Simulation summary

formula  space group  functional  remark  directionally averaged hole effective mass (harmonic mean) [m₀]
InAlSc4N6  Cmmm  vdW-DF-cx  doubtful  0.499
GeSiO4  F222  DFT (PBE)  doubtful  2.527